{"compound": "Al3Y2S6", "space_group": "C2", "method": "LAK", "near-Fermi-level density of states (DOS, window half-width ≈ 0.4 eV) [states/eV per atom]": 0.322}
{"compound": "Y2Ge", "space_group": "P31m", "system": "neutral Ge vacancy (site 2 of 2), 27-atom cell", "method": "DFT (r2SCAN)", "near-Fermi-level density of states (DOS, window half-width ≈ 0.4 eV) [states/eV per atom]": 1.149}
{"compound": "TiWP2", "space_group": "P-3m1", "system": "neutral Ti-on-W antisite, 36-atom cell", "method": "DFT (r2SCAN)", "near-Fermi-level density of states (DOS, window half-width ≈ 0.4 eV) [states/eV per atom]": 0.477}
{"compound": "Ca5Ge3H", "space_group": "Fmmm", "method": "DFT (LDA)", "near-Fermi-level density of states (DOS, window half-width ≈ 0.4 eV) [states/eV per atom]": 0.483}